First-principles data

La on Sr's site in SrCuAs [P63/mmc] was studied in r²SCAN with HSE06 band edges, where its unpaired electrons (charge +1) equals 0.00 and its unpaired electrons (charge 0) equals 1.
the tetragonal Hf$_{2}$Pt$_{2}$InSb(101) surface [I-42d, no. 122] (a half layer of Pt termination above HfSb, from the bulk band edges) was studied in HSE, where its electron affinity equals 3.25 eV.